Crystal, Symmetry, Functional, Remark, Theoretical VBM–CBM gap [eV]
C₁₄H₁₄CdN₄S₂, P2₁/c, r2SCAN+rVV10, -, 3.63
ordered V₃Ga₀.₇₅Al₀.₂₅, Pmmm, r2SCAN meta-GGA, -, 0.00
Li3ScAs2, P-3m1, HSE06 hybrid DFT, -, 0.27
TlGa₃I₄, Cmmm, HSE06 hybrid DFT, -, 1.85
Ca₃Y₃AgTe₈, R3̄m, r2SCAN+rVV10, -, 0.07
Cs2Ho2PuS6, C2/m, HSE06 hybrid DFT, 4f levels left out, 2.15
BaCeCl₄, C2/c, HSE06 hybrid DFT, -, 0.94
Rb₃CePu₂Te₆, C2/m, HSE06 hybrid DFT, -, 2.19